DFT results

o-hafnium(IV) oxide (Pca2₁), (Sc(Hf) + Ta(Hf)) complex, in its lowest form at each charge by DD-r²SCAN (remark: not checked against measurements) -> V_rel (q = +1, EF = VBM) -2.5 Å³, V_rel (q = +1, EF = CBM) -0.7 Å³
a Si dangling bond (backed by two O and one Si) near the interface of SiO2 on Si(110), 1.4 Å into the amorphous SiO2 from interface 1, total charge 0, reaction: among the atoms of Si• + H2S, a step that breaks S-H and forms Si-H by LC-ωPBE (remark: one path at one site in one model; a more direct path may be much lower; the reactants have a lower arrangement; not checked against measurements) -> activation barrier in the forward direction 0.31 eV
La on Ta's site in amorphous Ta50C25N25, mean over sites by PBEsol on r²SCAN geometries (remark: not checked against measurements; a learned potential made the glass) -> energy of substitution with La and Ta chemical potentials taken from the bulk elements 2.40 eV
hydroxylated rutile SnO2(110), with 4.7 terminal OH and 4.7 bridging OH per nm², ordered monolayer of the silanetriol C10H7F17O3Si (O-H* + R-Si(OH)3 → O-Si(OH)2R* + H2O, R = 1H,1H,2H,2H-perfluorodecyl), 3.11 molecules per nm², 2 per cell by optB88-vdW on rev-vdW-DF2 geometries (remark: not checked against measurements; sensitive to the slab's thickness; the silanes aren't cross-linked) -> monolayer formation energy per molecule from the uncoated substrate and the vapor (negative values favorable) -1.74 eV
bare anatase TiO2(101), reaction Sn(NMe2)4 → Sn(NMe2)3* + NMe2* (dissociative adsorption), 1.16 nm² cell by r²SCAN+rVV10 (remark: crowded by its periodic images; so low a frequency is only rough) -> TS imaginary frequency (lower bound) 34 1/cm
clean nickel (111) surface, ordered monolayer of the alkyne C10H18 (R-C≡CH → RCC* + ½ H2, R = octyl), 5.5 molecules per nm², 2 per cell by rev-vdW-DF2 (remark: not checked against measurements) -> monolayer formation energy per molecule from the uncoated substrate and the vapor (negative values favorable) -2.42 eV, monolayer formation energy per unit area from the uncoated surface and the gas (negative if favourable) -13.3 eV/nm², work function of the surface without the monolayer 5.38 eV
gas-phase dissociative electron attachment e⁻ + Co(CO)2(NO)(SMe2) → Co(CO)2(NO)⁻ + Me2S by ωB97M-V//ωB97X-D3(BJ) (remark: not checked against measurements; spin-contaminated) -> reaction threshold energy from thermochemistry at 0 K -0.50 eV
pristine α-Al₂O₃(0001), etch step *AlBr2 + HBr(g) → *AlBr2-Br + H (on 1 O) (HBr splitting its H-Br bond; once the site has reacted with 2 HBr), 1.37 nm² cell by r²SCAN+rVV10 (remark: the reference surface relaxed to a lower form; the site starts with other ligands than the equation's) -> slab valence band maximum (VBM) including surface states, relative to vacuum, before reaction -7.01 eV, vacuum-aligned LUMO level of the starting slab -2.63 eV, change in surface-normal dipole per cell with products adsorbed vs. the pre-reaction surface (outward positive) -0.62 e Å
additional S atom in a-TiN, mean over cells by r²SCAN (remark: not checked against measurements; a site's energy may be too low, if the glass itself settled; a most stable site has a host atom moved to another place, and a lower one may have been missed; a learned potential made the glass) -> zero-point correction to the solution energy at the most stable site (from triplet S2 gas) 0.03 eV
substitutional germanium on an copper site in a-Cu₅₀Zr₅₀, mean over sites by r²SCAN (remark: a learned potential made the glass) -> net Bader charge of Ge -1.60 e, volume assigned to germanium by Bader partitioning of the charge density 22.4 Å³, atomic magnetic moment of Ge 0 Bohr magnetons, minimum interatomic distance to Ge 2.49 Å
baddeleyite (zirconium(IV) oxide), (N(O) + Y(Zr)) complex, charge +1, spin 1/2, on the O site with 3 Zr at a mean 2.09 Å, about C1 symmetry, nucleus: N with 1 O at 1.38 Å, 2 Zr at 2.17 to 2.28 Å and 1 Y at 3.02 Å, part of the defect and with the most spin by HSE06 -> principal component of A(¹⁴N) with the smallest absolute value -6.32 MHz, intermediate-magnitude principal value of the ¹⁴N hyperfine tensor -9.17 MHz, largest-magnitude principal component of the nitrogen-14 hyperfine interaction 112 MHz, core-polarization contribution to the ¹⁴N isotropic hyperfine coupling constant -39.9 MHz
hydrolytic cleavage of the silicon–oxygen bond of the SiO₂ model compound Si(OH)F₂-OSiH₃ by H₃O⁺ in aqueous acid, 6 further explicit waters, etchant at 1 mol/L, associative path by B3LYP-D4/C-PCM (remark: this method missed its lab check; probably too high, as the hydronium must stay beside the bond) -> ΔG at 25 °C from the lower to the upper of the two points defining the ωB97M-V barrier 57.4 kJ mol⁻¹
Ru₂Al₃ (I4/mmm), Pᵢ defect, under 1 bar each of PH3 and H2, if no compound forms by r²SCAN (remark: not checked against measurements) -> log₁₀ ceq (dissolved P atoms per host atom, T = 100 °C) -34.6, log₁₀ ceq (dissolved P atoms per host atom, T = 400 °C) -19.2, log₁₀ ceq (dissolved P atoms per host atom, T = 800 °C) -11.9
GaN(10-10), with one NH2 on each top Ga and one H on each top N, band of the bend of NH bonded to Ga and Si (the higher in wavenumber of 2 such; one mode per cell) at the reacting site after the step N-H* + SiMe3(NMe2) → N-SiMe3* + HNMe2, 1.0 nm² cell by rev-vdW-DF2 (remark: the product may have lower forms) -> harmonic normal-mode frequency 1160 1/cm
OsAl (Pm3̄m), V impurity, rich limits set by the pure elements or spontaneous vacancies, ignoring other compounds by r²SCAN (remark: this method missed its lab check; this route is in doubt) -> equilibrium activation energy Q for diffusion via Os vacancies in the Os-rich limit, measured from its lowest-energy site 5.44 eV, equilibrium Ea for Al-vacancy-assisted diffusion from the ground-state site, Os-rich 7.12 eV, equilibrium Ea for Os-vacancy-assisted diffusion from the ground-state site, Al-rich 2.80 eV, equilibrium activation energy Q for diffusion via Al vacancies in the Al-rich limit, measured from its lowest-energy site 8.02 eV
bond scission of adsorbed CH₃CHOH that gives CH₂CHOH* and H* on platinum (111) by optB88-vdW//rev-vdW-DF2 (remark: the same calculation in rev-vdW-DF2 missed its lab check) -> Ea from the adsorbed reactant 0.86 eV
reaction Rh(C2H4)2(acac)* → Rh(CH3C(O)CHC(CH2)O)(C2H4)2* + H* on Rh(211) precovered with 7.9 NH per nm², 1.78 nm² cell, acac: acetylacetonate by harmonic transition-state theory on RPBE//rev-vdW-DF2 (remark: may be too fast, as any rise to the separated fragments isn't counted) -> common logarithm of the reaction probability per surface collision from the gas phase at 300 °C, layer blocking not included -22.2
thallium-doped GaSb (F-43m) with a dopant concentration of 5.5×10²⁰ atoms/cm³ (3.12% of the gallium replaced), periodic array of neutral dopants, at the undoped r2SCAN+rVV10 lattice, no spin-orbit coupling by LAK on r²SCAN geometries (remark: not checked against measurements) -> host-band free-carrier count per dopant 0.00
magnesium substituting for gallium near the interface of amorphous HfO₂ on amorphous InGaZnO₄, 3.1 Å into the amorphous InGaZnO4 from interface 1 by TASK (remark: one site in one model; the glass itself may hold the carrier; includes a wider rearrangement of the stack; involves a charge at which the stack's own anions bond to each other; the same calculation in HSE06 missed its lab check) -> E(+1/-1) − EV, with EV of amorphous InGaZnO₄ 0.64 eV
zincblende indium monophosphide, Ag(In) defect, charge -2, atom: In with 4 P at 2.52 to 2.58 Å, 4.1 Å from the defect by r²SCAN -> ground-state q_Bader(In) 0.81 e, In Bader charge variation ΔQ with respect to the perfect lattice -0.01 e
the aqueous cleavage of the Si-Ge bond of Si(GeH3)(OH)2-GeH3 (a cluster model of SiGe) by OH⁻, 1 further explicit water, etchant at 1 mol/L, associative path by r²SCAN-D4/SMD//B3LYP-D4 (remark: this method missed its lab check; with so few waters the separated reactants lie too high, so the etchant seems too reactive) -> relative Gibbs energy of the pre-reactive complex (25 °C, separated reactants as zero) -38.3 kJ mol⁻¹, G(TS1) − ΣG(isolated reactants) at 25 °C (Si–O bond formation and 2 H transfers) 16.6 kJ mol⁻¹, ΔG of the first intermediate (adduct) vs. separated reactants at 25 °C -32.5 kJ mol⁻¹, Gibbs energy at 25 °C of the second transition state, where the silicon–germanium bond breaks, referenced to infinitely separated reactants -30.4 kJ mol⁻¹, Gibbs free energy of the second intermediate (bond cleaved, new group on the central atom) relative to the separated reactants at 25 °C -75.4 kJ mol⁻¹, free energy of the third activated complex (H transfer) relative to the sum of the individual reactant free energies at 25 °C -65.0 kJ mol⁻¹
silicon (001) (clean, 2x1 reconstruction), band of the Ge-H stretch of GeH bonded to three Si (one mode per cell) at the reacting site after the step NH3(g) → NH2* + H* (at neighbouring atoms of two dimers in one row (bare Ge and bare Ge)), 2.4 nm² cell by PBEsol (remark: the product may have lower forms) -> average length of the stretching bonds 1.540 Å
F-covered Pd(111) at a coverage of 1.3 F atoms/nm², starting from the clean surface, 0.79 nm² cell by r²SCAN+rVV10 (remark: from a provisional projection; its electronic state is in doubt; r2SCAN+rVV10's magnetism here may be an artefact) -> average per-bond ICOHP of a 3-fold palladium-coordinated fluorine adatom at an fcc site (F–Pd bonds) -1.14 eV, average F-Pd bond order (ICOBI) for added F at an fcc hollow site bonded to 3 Pd 0.15
the reaction RuCp2* → Ru(cyclo[CCHCHCHCH])(Cp)* + H* on Ru(10-15) precovered with 11.8 H per nm², 1.69 nm² cell by RPBE//rev-vdW-DF2 (remark: an adsorbate's ring lies on the surface, and has nearly left its metal; the reactant is unbound in this method, so this means little) -> Ea from the adsorbed reactant 0.52 eV
bare Al(111) surface, Ta atom (in Cl4Ta; bonded to 4 Cl, and to 4 Al of the surface) of the adsorbed product of the step TaCl5 → TaCl4* + Cl*, coverage 0.91 per nm² by PBEsol ΔSCF on r²SCAN+rVV10 geometries (remark: not checked against measurements; the product may have lower forms; less sure for a transition metal in a compound) -> shift in Ta 4f7/2 core ionisation energy (binding energy plus adsorbate-free surface work function) relative to tantalum attached to 5 Cl in TaCl₅ gas -5.54 eV
Si vacancy near the SiO₂/Si₀.₅Ge₀.₅(001) interface (Si₀.₅Ge₀.₅ strained to Si), 4.9 Å into the Si0.5Ge0.5 from interface 1, at a site bonded to 2 Ge + 2 Si by HSE06 (remark: one site in one model; a broken-symmetry spin state) -> total spin magnetisation in charge state 0 0.00 Bohr magnetons, closest Si···Ge approach across the vacancy at charge state 0 2.87 Å, maximum Hirshfeld spin moment on a single atom (Ge), charge state 0 -0.45 Bohr magnetons
α-quartz silicon(IV) oxide, (C(Si) + Naᵢ) complex, in its lowest form at each charge by HSE06 (remark: the supercell may bias an open shell's anisotropy; not checked against measurements) -> minimum principal component of the elastic dipole tensor for q = 0 (positive = expansive) -6.0 eV, intermediate eigenvalue of the elastic dipole tensor in charge state 0 (positive for lattice expansion) -0.1 eV, maximum eigenvalue of the elastic dipole tensor Pij for q = 0 (positive = expansive) 9.5 eV
substitutionally Nb-doped MgZnO₂ (Pmc21), Nb_Mg on 3.12% of the Mg sites, 6.6×10²⁰ cm⁻³, ordered alloy, periodic array of neutral dopants, at the undoped r2SCAN lattice, no spin-orbit coupling by TASK on r²SCAN geometries (remark: not checked against measurements) -> magnetic moment per impurity atom 2.03 Bohr magnetons, local magnetic moment of Nb 1.58 Bohr magnetons, spin moment on the atoms adjacent to Nb 0.01 Bohr magnetons
amorphous Al2SiO5, reaction Al-O + NH3 → Al-NH2 + H-O of one molecule with one Al-O bond, at one 1.8 Å bond picked as typical, with the attacked Al bonded to 4 O, and the leaving O to 1 Si and 2 Al at angles of 92° and 138° to the bond, at the transition state by r²SCAN+rVV10 (remark: a learned potential made the glass; other bonds change too) -> distance between the attacked Al and the leaving O 2.91 Å, distance between the attacked Al and the N of the molecule 1.91 Å, d(N_molecule–H_transferred) 1.53 Å, O···H distance (leaving atom to transferred atom) 1.00 Å
AlN(101̄0) with each surface Al terminated by one F and each surface N by one H, etch step *Al + *NH2 + HCl(g) → *Al-Cl + NH3(g) (HCl turning NH2 into NH3; once the site has reacted with 1 HCl), 0.93 nm² cell by rev-vdW-DF2//r²SCAN+rVV10 (remark: not checked against measurements; includes a rearrangement after desorption; includes the relief of any strain from the step before) -> E_des of the gaseous product -0.19 eV
InGaZnO4 (R3m) with Br on 6.25% of the O sites (3.1×10²¹ cm⁻³), crystal with Ga and Zn in separate layers, periodic array of neutral dopants, site beside 1 Ga and 3 Zn, at the undoped r2SCAN lattice, site symmetry 3m, no spin-orbit coupling by r²SCAN (remark: not checked against measurements; the structure may be peculiar to so small a cell; the mass is rough, as the band is strongly mixed) -> zone-folding-corrected Fermi velocity ratio vF(doped)/vF(undoped band) 0.94
bare Mo(110), C atom (in C3H11AlN; bonded to 3 H and N; one of 3 alike) of reacted AlH3(NMe3) (split into C3H11AlN (on Mo) and H (on Mo)), coverage 0.89 per nm² by r²SCAN ΔSCF on r²SCAN+rVV10 geometries (remark: not checked against measurements; other products may be lower) -> initial-state part of the C 1s shift (relative to C bonded to 3 H and N in gaseous AlH3(NMe3), after adding the adsorbate-free surface's work function) 1.67 eV